formula & system & method & remark & log10 k (k in s⁻¹, reaction from the adsorbed state, 25 °C) & log10 k (k in s⁻¹, reaction from the adsorbed state, 250 °C) & log10 k (k in s⁻¹, reaction from the adsorbed state, 600 °C) \\
\hline
β-Si$_{3}$N$_{4}$(10-10) surface without terminating groups & etch step HF(g) → F (on 1 Si) + H (on 1 N), with the surface's N-Si parted (HF splitting its H-F bond, starting over Si and N), lateral cell size: 1.32 nm² & transition-state theory on RPBE//r2SCAN+rVV10 & not checked against measurements & 11.5 & 11.9 & 12.0 \\